Compound; Symmetry; Theory; Maximum ρλ over the transport axes [×10⁻¹⁶ Ω m²]; Spin polarization P of the electric current [%]
Mo4Mn2Zn3C3; No. 15; r²SCAN; 40.2; -32